DFT results

SrMn(SeO4)2 (R-3), (2-1-112)-oriented surface, terminated by 2 O (out of SrMn(SeO4)2) over SrMnSe2O6 (out of SrMn(SeO4)2) and SrMn(SeO4)2 / r2SCAN+U / γ_surf 0.42 J/m2
BaSn2 (P-3m1), (0001)-oriented surface, terminated by a half layer of Ba over Sn / r2SCAN / γ_surf 0.67 J/m2
Zr3IrS (Cmcm), (100) surface, ending in Zr3IrS over Zr3IrS / r2SCAN / γ_surf 1.92 J/m2
Sr7Zr(BO3)6 (R-3), (31-42)-oriented surface, terminated by 2 O over O / r2SCAN / γ_surf 1.22 J/m2
AgPSe (Pnma), (010)-oriented surface, terminated by a half layer of AgPSe over AgPSe / r2SCAN / γ_surf 0.34 J/m2
SrMnAsF (P4/nmm), (114)-oriented surface, terminated by As over Sr / r2SCAN / γ_surf 0.84 J/m2
SrCu2Ga (R-3m), (10-14)-oriented surface, terminated by Cu over SrGa / r2SCAN / γ_surf 0.92 J/m2
RbInP2O7 (P21/c), (100)-oriented surface, terminated by O over O and PO / r2SCAN / γ_surf 0.66 J/m2
Na2Se2 (P63/mmc), (10-11)-oriented surface, terminated by a half layer of Na over Na and Se / r2SCAN+rVV10 / γ_surf 0.44 J/m2
La9In3C2 (P-3m1), (10-10)-oriented surface, terminated by a half layer of LaIn over 2 La / r2SCAN / γ_surf 0.83 J/m2
vacancy-ordered double perovskite Cs2PtCl6 (Fm-3m), (331) surface, ending in 2 Cl over CsCl / r2SCAN+rVV10 / γ_surf 0.22 J/m2
TiP2S6 (Fdd2), (100) surface, ending in half a plane of S over S, P, 2 S, Ti, half a plane of S and S / r2SCAN / γ_surf 0.17 J/m2
CaCu5-type ThFe5, (10-11)-oriented surface, terminated by a half layer of Fe over Fe and ThFe2 / r2SCAN / γ_surf 2.05 J/m2
Ca3Bi2O (Cmcm), (021)-oriented surface, terminated by Bi over Ca / r2SCAN+rVV10 / γ_surf 0.74 J/m2
ZrNi2Al5 (I4/mmm), (101) surface, ending in half a plane of Al over Al and Ni / r2SCAN / γ_surf 1.82 J/m2
ScIrGe (Pnma), (101) surface, ending in ScGe over Sc / r2SCAN / γ_surf 1.60 J/m2
BiAsS3 (Pnma), (001)-oriented surface, terminated by S over Bi / r2SCAN+rVV10 / γ_surf 0.30 J/m2
LiRhF6 (R-3), (0001)-oriented surface, terminated by a half layer of Li over 3 F / r2SCAN / γ_surf 0.20 J/m2
Pt3Pb2Se2 (Cmcm), (110) surface, ending in Se over Pb / r2SCAN / γ_surf 0.41 J/m2
SrIrO4 (C2/c), (010)-oriented surface, terminated by SrO2 over Ir / r2SCAN / γ_surf 0.55 J/m2
Hf4CuP (P4/mcc), (001)-oriented surface, terminated by a half layer of CuP over 4 Hf / r2SCAN / γ_surf 1.93 J/m2
SrP2O6 (P21/c), (011)-oriented surface, terminated by a half layer of O over O, PO, a half layer of O and O / r2SCAN / γ_surf 0.63 J/m2
CoPt2 (I4/mmm), (101)-oriented surface, terminated by a half layer of Co over Pt / r2SCAN / γ_surf 2.09 J/m2
Cu2ZrF8 (I222), (001)-oriented surface, terminated by Cu over 2 F / r2SCAN / γ_surf 0.56 J/m2